First-principles data

formula & symmetry & method & theoretical E$_g$ (direct) [eV] \\
\hline
CuHfNS & R$\bar{3}$m & DFT (r2SCAN) & 1.778 \\